Computed values

In4BiSb2Se (space group I-42m), +2% biaxial strain in the (100) plane, other dimensions held | DFT-HSE06 | computed E_gap: 0.0 eV
HfTiSn2S4Se4 (space group P1) | SevenNet-l3i5 (machine-learned potential) (remark: doubtful: it includes the strain energy of another functional's geometry) | enthalpy of formation: -0.8 eV/atom